compound  space group  case  functional  remark  result  experiment
AgCdN  P-6m2  -  SevenNet-l3i5 (machine-learned potential)  without LO-TO splitting  highest zone-center phonon frequency 582 cm-1  -
InGaAlP₃  P3m1  -  DFT (PBEsol)  -  lowest optical phonon at the zone centre (negative if imaginary) 40.55 cm⁻¹  -
In₄Al₂As₅Sb  Cm  -1% (100) biaxial strain  PET-OMAD-S (machine-learned potential)  -  energy relative to the unstrained cell 1.833 meV/atom; mean in-plane stress, positive in tension -1.077 GPa  -
Hf₂N  P4₂/mnm  -  SevenNet-l3i5 (machine-learned potential)  -  lowest optical phonon at the zone centre (negative if imaginary) 34.90 cm⁻¹  -
Sn₂SSe  P4/mmm  uniaxial strain ∥ [100]: +1.6%, transverse dimensions constant  r2SCAN meta-GGA  without LO-TO splitting  highest zone-center phonon frequency 95 cm-1  -
MgCu6O7  C2/m  -  MACE-MPA-0 (machine-learned potential)  without LO-TO splitting  highest zone-center phonon frequency 417 cm-1  -
TiVO₄  I4̄m2  -  DFT (PBE)  -  density of states within about 0.2 eV of the Fermi level 0.500 states/eV per atom; spin polarisation near the Fermi level 94.13 %; largest spin moment on one atom 0.954 μB  -
wurtzite AlSb  P6₃mc  +0.75% (0001) biaxial strain  DFT-LDA  -  hole mass (harmonic mean over directions) 0.214 m_e; energy relative to the unstrained cell 1.180 meV/atom; mean in-plane stress, positive in tension 0.909 GPa  unstrained AlSb (F-43m): hole mass = 0.4 m_e (mean value)
Cr₅NiTe₆  P3̄m1  -  PET-OMat-S (machine-learned potential)  -  volume 22.2 Å³/atom  -
BaSrZr2O6  P4/mmm  -  HSE06@PBE  -  computed smallest direct gap 5.434 eV  -
PbTi₂HfS₆  P4/mmm  -  DFT (PBEsol)  -  volume 19.4 Å³/atom  -
Ni2CuAg  F-43m  -  r2SCAN meta-GGA  -  formation energy 0.27 eV/atom  -
In2GaAlSb4  Pmm2  -  mBJ  -  computed band gap 0.47 eV  -
ZnMn₂O₄  Fddd  -  PBE+U  -  formation energy -1.98 eV/atom  ZnMn2O4 (hetaerolite, I41/amd): formation enthalpy = -1337 kJ/mol (298.15 K)
GeSiO₄  F4̄3m  -  rigid-ion Morse (force field)  -  shear modulus (Hill average) 41.05 GPa; Young's modulus (Hill average) 110.9 GPa; elastic constant C11 152.5 GPa; elastic constant C12 108.9 GPa; elastic constant C44 62.67 GPa; Poisson's ratio (Hill average) 0.350  -
MoCo₂  Fd3̄m  -  DFT-LDA  doubtful  formation energy -0.06 eV/atom  -